Computed values

With HSE06 on r²SCAN geometries, we obtain for an O atom (bonded to 3 In and 1 Ga; 3.11 Å from the defect) at interstitial H (charge -1; as a hydroxyl; nearest metals In at 2.5 Å, Zn at 2.6 Å, In at 2.7 Å, In at 2.7 Å and In at 3.0 Å) in a-InGaZnO (In:Ga:Zn = 4:1:1) (remark: such values missed their lab check; a learned potential made the glass; it may ionize in a larger cell; metals trap two of the electrons, and in HSE06 such forms are almost never as stable as charge +1) an oxygen-17 quadrupolar coupling C_Q of 1.56 MHz.
Calculations on Rh(acac)(CO)2 adsorbed on Rh(211) (acac: acetylacetonate) with RPBE//rev-vdW-DF2 (remark: the same calculation in rev-vdW-DF2 missed its lab check; some starts fell apart, so it may be short-lived) yield a binding energy to the surface (negative if bound) of -1.68 eV and an E_form using solid Rh and CH₄, H₂O and H₂ gases as references of 8.72 eV.
With PBEsol, we obtain for Al-doped antipolar orthorhombic Pbca Hf₀.₅Zr₀.₅O₂ with 6.25% Al on the cation sites and 1.56% charge-compensating O vacancies on the O sites (film constrained in plane to the (111) net of the polar phase, biaxially strained by -2%, own lowest-energy orientation, alloy modeled by one Hf₁₅Zr₁₅Al₂O₆₃ SQS) (remark: not checked against measurements) a shortest pseudocubic lattice parameter of 4.950 angstrom, a pseudocubic lattice parameter b_pc, with a_pc ≤ b_pc ≤ c_pc of 5.019 angstrom and a length of the longest pseudocubic cell edge of 5.174 angstrom.
With DD-PBE0, we obtain for N on O's site in amorphous InGaZnO4 (cooled at 270 K/ps) (at an O site originally bonded to Zn at 1.87 Å, Zn at 1.98 Å, In at 2.08 Å, In at 2.22 Å) (remark: a learned potential made the glass; not checked against measurements, and a related check on crystals missed; one site in one model; includes a lasting rearrangement of the glass) a (+/-) level's depth below the conduction band minimum of 1.14 eV and a (+/-) level relative to the valence band maximum of 2.15 eV.
With B2GP-PLYP-D3(BJ)//ωB97X-D3(BJ), we obtain for the gas-phase dissociative electron attachment e⁻ + Mo(acac) → Mo + acac⁻ (acac: acetylacetonato) (remark: not checked against measurements; a ground state's spin is unsure) a thermodynamic threshold energy at 0 K of 0.49 eV.
Calculations on the gas-phase ion-pair dissociation e⁻ + ZrCl₂Br₂ → ZrCl₂Br⁺ + Br⁻ + e⁻ with PBE0-D3(BJ)//ωB97X-D3(BJ) (remark: not checked against measurements) yield a thermodynamic threshold energy at 0 K of 8.69 eV.
With r²SCAN, we obtain for a free-standing [111] NW (diameter 0.61 nm) of cubic scandium trialuminide (Al₃Sc) (space group Pm-3m) (modeled as a periodic Al₉Sc₃ cell of 12 atoms) (remark: magnetic here, unlike the bulk, perhaps spuriously; functionals differ widely on its moments; another spin state competes) a N(E_F) of 0.277 states/(eV atom).
With ωB97M-V//ωB97X-D3(BJ), we obtain for the gas-phase dissociation GeCl3Br⁺ → GeCl2Br⁺ + Cl (remark: not checked against measurements) a reaction energy for dissociation at 0 K of 1.26 eV.
With r²SCAN-D4//ωB97X-D3(BJ), we obtain for the gas-phase ion-pair dissociation e⁻ + MoF₄Cl₂ → MoF₃Cl₂⁺ + F⁻ + e⁻ (remark: not checked against measurements) a thermodynamic threshold energy at 0 K of 9.61 eV.
With r²SCAN+rVV10, we obtain for SiMe3(OMe) adsorbed on bare Cu(111) (molecular adsorption, coverage 1.14 nm⁻²) a length of the shortest adsorbate-to-surface O-Cu bond of 2.38 angstrom, a largest Si-O bond length change upon adsorption of 0.032 angstrom and a largest C-O bond length change upon adsorption of 0.016 angstrom.
With optB88-vdW//rev-vdW-DF2, we obtain for adsorbed CH on the Al/Ir-terminated (110) surface of IrAl (1.02 nm² surface supercell) (remark: not checked against measurements) an E_form per adsorbate (mean, 1.0 nm⁻², reference states CH₄(g), H₂(g)) of 1.54 eV, an E_form per adsorbate (mean, 3.9 nm⁻², reference states CH₄(g), H₂(g)) of 1.64 eV, an E_form per adsorbate (mean, 5.9 nm⁻², reference states CH₄(g), H₂(g)) of 1.72 eV and an E_form per adsorbate (mean, 11.7 nm⁻², reference states CH₄(g), H₂(g)) of 2.14 eV.
Calculations on an adatom of H on free-standing monolayer WS2 (2H) under 4% biaxial tension with r²SCAN+rVV10 with spin–orbit coupling (remark: a shallow level, mostly set by the cell's size; depends on the cell's size; the same atoms are lower as another defect; such values missed their lab check) yield a (+/0) level relative to the valence band maximum of 0.56 eV, a (+/0) level's depth below the conduction band minimum of 0.43 eV and an ε(+1/0) vs. vacuum of -5.12 eV.
With ωB97X-D3(BJ), we obtain for gaseous HfF4(AsH3)⁺ (doublet, in loosely held pieces, cation of: (arsine)tetrafluorohafnium) a stockholder (Hirshfeld) charge on Hf of 1.12 e, a lowest Hirshfeld partial charge on any F atom of -0.24 e, a maximum F partial atomic charge (Hirshfeld) of -0.23 e, a net Hirshfeld spin population at the Hf site of 0.01, a lowest spin population on an individual fluorine atom from Hirshfeld analysis of 0.00 and a maximum Hirshfeld spin population ρ_s(F) of 0.06.
With r²SCAN+rVV10//rev-vdW-DF2, we obtain for Al(C2H5)2Cl adsorbed on Al/Co-terminated CoAl(110) (remark: the same calculation in rev-vdW-DF2 missed its lab check on binding energies; the slab's lower magnetic state isn't used) a harmonic Gibbs free energy of adsorption at 10 Pa and 200 °C of -0.63 eV, a harmonic Gibbs free energy of adsorption at 10 Pa and 300 °C of -0.34 eV and a harmonic Gibbs free energy of adsorption at 10 Pa and 400 °C of -0.07 eV.
With PBEsol ΔSCF on r²SCAN+rVV10 geometries, we obtain for a C atom (in C2H5Zn; bonded to 3 H and C) of reacted ZnEt2 (split into C2H5Zn (on Ru) and C2H5 (on Ru)) on bare, unpassivated (110) RuAl (surface concentration Γ = 1.00 nm⁻²) (remark: not checked against measurements; other products may be lower; a charge-transfer final state, so the main line may lie higher) a ΔBE (C 1s, adsorbate-free surface WF added) vs. C bonded to 3 H and C in DEZn gas of -1.21 eV.
Calculations on B at the Rh(111)/3C-SiC(111) coincidence interface with Si-terminated SiC (areal solute density 1/0.75 nm⁻², commensurate 4:3 surface cells, θ = 30°, ε(SiC) = 0.7%, 0.7%) with PBEsol (remark: the same calculation in r2SCAN missed its lab check; an idealized interface, with no sites tried inside the SiC; a lower, rearranged form isn't counted; the conductor would break within itself first) yield a Rice-Wang ΔW_sep per solute, solute retained on the cleaved Rh surface (< 0 embrittling) of -0.04 eV.
Calculations on the band of the antisymmetric Mo-Cl stretch of Cl bonded to Mo (one mode per cell) at the reacting site after the step O-MoCl4* + H2O + H2O → O-MoCl3(OH)* + HCl + H2O (earlier: MoCl5 binds at O-H and loses Cl as HCl) on α-cristobalite SiO₂(101) surface with 4.9 single silanol groups per nm² (1.6 nm² supercell) with rev-vdW-DF2 (remark: the product may have lower forms) yield a bond length averaged over the stretching bonds of 2.314 angstrom.
Calculations on a Cl_P center in zinc-blende aluminium phosphide (space group F-43m) (q = +2, n_def = 1 × 10²⁰ cm⁻³, no scattering by free carriers) with PBEsol (partly with r²SCAN force constants) + T-matrix and Boltzmann transport (remark: the same calculation in r2SCAN missed its lab check on dopants that give free carriers; the defect's scattering is probably a little low) yield a 200 K lattice thermal conductivity of 63.9 W/m-K, a 400 K lattice thermal conductivity of 33.7 W/m-K and a 600 K lattice thermal conductivity of 23.2 W/m-K.
With r²SCAN on r²SCAN+rVV10 geometries, we obtain for La in place of Hf paired with a vacancy of O at the 180° domain wall on (010) in polar orthorhombic (Pca21) Hf0.5Zr0.5O2 (with the tetragonal pattern reversed and the polar layers in register, which is locally Pbca, cations ordered in planes that alternate along c, charge +1, defect at (0, 0, 0) and (-0.25, -0.25, 0.25) of the non-polar parent's cell, 3-fold O site, one defect per 53 Å² of wall) (remark: not checked against measurements; uncorrected for its images' field, which can attract the wall; the defect changes its form as the wall passes) a magnitude of the energy change of the defect from one domain to the other of 0.000 eV.
With r²SCAN+rVV10, we obtain for SiMe3Cl adsorbed on fluorinated monoclinic HfO2(001), with 7.6 bridging F per nm² (coverage 0.95 per nm², intact) (remark: one of several forms of this termination; the surface is metastable, as it has a lower form; at best metastable, as a reacted form is lower in r2SCAN+rVV10) a net Bader charge of the adsorbate of 0.08 e and an adsorption-induced vacuum level shift of -1.07 eV.
With HSE06 + Boltzmann transport with a constant relaxation time, we obtain for cubic LiMgPdSn (space group F-43m) (relaxed using the r2SCAN functional) (remark: the same calculation in r2SCAN missed its lab check on Hall coefficients for a constant mean free path) a low-field ordinary Hall constant at 295 K (positive if hole-like) of 2.05 ×10⁻¹⁰ m³/C.
Calculations on a Si_Zr center in monoclinic zirconium oxide (space group P2₁/c) (global-minimum configuration found for each charge state) with r²SCAN (remark: the supercell may bias an open shell's anisotropy; not checked against measurements) yield a change in formation energy per unit tensile biaxial strain in the (001) plane for charge state +1 with the Fermi level at the valence band maximum of 203 meV/% and a strain derivative of the defect formation energy under uniaxial tension along [100], charge state +1, Fermi level at the VBM of -54 meV/%.
Calculations on the etch step (*Si)2(*SiH)SiH + H(g) → (*Si)2SiH2 + *SiH (H• breaking the Si-Si dimer bond; doped with As; As in place of a subsurface Si, two bonds from the site) on Si(100)-(2×1) passivated with one H per dimer atom (two per dimer) (surface unit cell of 1.18 nm²) with RPBE//r²SCAN+rVV10 (remark: not checked against measurements) yield a reaction energy relative to the separated reactants of -1.75 eV and an energy change of reaction from isolated reactants to product, best site found of -1.84 eV.
Calculations on the gas-phase dissociative ionization e⁻ + Sn(SMe)4 → Sn(SMe)3⁺ + SMe + 2 e⁻ with r²SCAN-D4//ωB97X-D3(BJ) (remark: not checked against measurements) yield a thermodynamic threshold energy at 0 K of 9.17 eV.
With LDA + Kubo-Greenwood on PBEsol geometries, we obtain for vacancies created by randomly removing Al atoms in cubic Mo₃Al (space group Pm-3n) (12.0 defects per 100 lattice sites, i.e. 48% of the Al sublattice, static lattice, directionally averaged) (remark: not checked against measurements) an electrical resistivity in the T → 0 limit of 88.1 μΩ cm and a concentration-normalised residual resistivity of the defects of 7.4 μΩ cm per % of sites.
With r²SCAN, we obtain for a free-standing [010] NW (diameter 0.81 nm) of orthorhombic titanium disilicide (TiSi₂) (space group Fddd) (crystal axes a, b, c in increasing length, each repeating unit containing 30 atoms as Ti₁₀Si₂₀) (remark: partly reconstructed from the ideal cut; magnetic here, unlike the bulk, perhaps spuriously; functionals differ widely on its moments) a N(E_F) of 0.298 states/(eV atom).
Calculations on the reaction HfCp(NMe2)3 → Hf(C5H5)(NMe2)2* + NMe2* (HfCp(NMe2)3 = (cyclopentadienyl)tris(dimethylamido)hafnium) at a full inhibitor layer of butanal (bound by butanal → C4H7O* + ½ H2; 3.8 per nm²) on bare ruthenium(0001) (surface cell area 1.57 nm², p = 10 Pa) with transition-state theory on optB88-vdW//r²SCAN+rVV10 (remark: not checked against measurements; an unconfirmed saddle; the product can fall back, so it assumes a further step that takes 1 s; with estimated vibrations) yield a common logarithm of the net per-site reaction rate in s⁻¹ at 150 °C, competition from other reactions ignored of -30.3, a common logarithm of the net per-site reaction rate in s⁻¹ at 250 °C, competition from other reactions ignored of -28.4 and a common logarithm of the net per-site reaction rate in s⁻¹ at 350 °C, competition from other reactions ignored of -27.1.
Calculations on an In atom (bonded to 6 O; 2.24 Å from the defect) at interstitial H (charge -1; as a hydroxyl; nearest metals In at 2.2 Å, Zn at 2.4 Å, Zn at 2.5 Å, In at 2.5 Å and In at 2.9 Å) in amorphous In-Ga-Zn oxide (In:Ga:Zn = 5:1:6) with r²SCAN (remark: such values missed their lab check, which had only other elements; a learned potential made the glass; metals trap two of the electrons, and in HSE06 such forms are almost never as stable as charge +1; includes a lasting rearrangement of the glass) yield a C_Q(¹¹⁵In) of 150 MHz and an EFG asymmetry parameter η of 0.63.
Calculations on a Zn atom (bonded to 3 O and 1 H; to 4 O without the defect; 1.78 Å from the defect) at an O vacancy holding one H (charge -1; as H on metal; the missing O was bonded to 2 In and 2 Zn; nearest metals Zn at 1.8 Å, Zn at 1.9 Å, In at 2.1 Å, In at 2.5 Å and Zn at 3.6 Å) in a-InGaZnO (In:Ga:Zn = 4:2:3) with HSE06 on r²SCAN geometries (remark: such values missed their lab check; a learned potential made the glass; it may ionize in a larger cell; metals trap two of the electrons, and in HSE06 such forms are almost never as stable as charge +1) yield a zinc-67 quadrupolar coupling C_Q of 22.0 MHz.
With ωB97M-V/C-PCM//B3LYP-D4, we obtain for the aqueous cleavage of the Si-N bond of Si(NH2)3-N(SiH3)2 (a cluster model of silicon nitride) by HF2⁻ (3 further explicit waters, etchant at 1 mol/L, associative path) (remark: this method missed its lab check; probably overstates the barrier, as another protonated group would leave first; ωB97M-V's Si-N barriers are far below those from measured etch rates) a free energy of activation ΔG_act (25 °C, max. rise from reactants or any prior minimum) of 93.6 kJ/mol and a log10 of the pseudo-first-order Eyring rate constant per bond in s⁻¹ at 25 °C and 1 mol/L etchant of -3.6.
With PBEsol, we obtain for Yb-substituted wurtzite AlN (25% cation-site substitution) (fully relaxed, one Al₃₆Yb₁₂N₄₈ SQS, uniform switching through the layered hexagonal (P6_3/mmc) structure) (remark: the same calculation in r2SCAN+rVV10 missed its lab check; real films switch at far lower fields) a theoretical intrinsic coercivity from the steepest slope of the polarization-reversal path, forward of 20.4 MV/cm and an intrinsic switching field from the maximum slope of the energy path, backward of 18.7 MV/cm.
Calculations on the CsCl-type NiAl(110) / one sheet of 2H-TaS2 / CsCl-type NiAl(110) junction (stack given bottom to top, 4:5:4 coincidence cells, strain up to 1.4%, sequential in-plane rotations 25° then 25° of the close-packed rows relative to the layer below, sheet referenced to its zigzag rows) with LAK + Landauer transport (remark: the same calculation in r2SCAN missed its lab check on sharp joins of pure metals; an idealized interface) yield a specific resistance of 11.6 fΩ m², an average electron reflection coefficient of 92.2 % and a Landauer conductance per unit cross-sectional area of 0.07917 ×10¹⁵ S/m².